{"formula": "interstitial oxygen in amorphous indium gallium oxide (In:Ga = 3:1)", "case": "charge -2, as an oxide ion, with O bonded to In at 2.06 Å, In at 2.13 Å, In at 2.14 Å", "xc": "r2SCAN meta-GGA", "remark": "a learned potential made the glass", "highest harmonic wavenumber of the defect's atoms, with the host held [cm-1]": 582, "Bader charge of that O [e]": -1.29}
{"formula": "Cl occupying the oxygen site in a-InGaZnO4", "case": "charge -1, as a chloride ion, with two electrons trapped near it, with Cl bonded to Zn at 2.44 Å, Ga at 2.45 Å, In at 2.70 Å, In at 2.71 Å", "xc": "r2SCAN meta-GGA", "remark": "a learned potential made the glass; in a larger cell the conduction band may take its electrons", "highest harmonic wavenumber of the defect's atoms, with the host held [cm-1]": 292, "Bader charge of that Cl [e]": -0.68}